Computed values

formula, case, theory, remark, core-level Mg 2p3/2 binding-energy shift relative to Mg bonded to 10 C in gaseous MgCp2 [eV], initial-state part of the Mg 2p3/2 shift (relative to Mg bonded to 10 C in gaseous MgCp2) [eV], final-state (screening) part of the Mg 2p3/2 shift (relative to Mg bonded to 10 C in gaseous MgCp2) [eV]
"hydroxylated m-HfO2(-111) with 2.3 terminal OH, 2.3 bridging OH and 2.3 H2O per nm²", "Mg atom (in C5H5Mg; bonded to 5 C, and to 3 O of the surface) of the adsorbed product of the step O-H* + MgCp2 → O-Mg(C5H5)* + CpH, adsorbed at an areal density of 0.76/nm²", r2SCAN ΔSCF on r2SCAN+rVV10 geometries, not checked against measurements; the product may have lower forms, -1.70, -0.89, -0.81
hydroxylated β-Ga2O3(010) at a terminal OH coverage of 5.8 nm⁻² and a bridging OH coverage of 5.8 nm⁻², "Mg atom (in C5H5Mg; bonded to 5 C, and to 3 O of the surface) of the adsorbed product of the step O-H* + MgCp2 → O-Mg(C5H5)* + CpH, adsorbed at an areal density of 0.73/nm²", r2SCAN ΔSCF on r2SCAN+rVV10 geometries, not checked against measurements; the product may have lower forms, -1.38, -0.71, -0.67